Rb2NaLiZn2Se4 [C222] by PBEsol -> effective mass of electrons 0.18 mₑ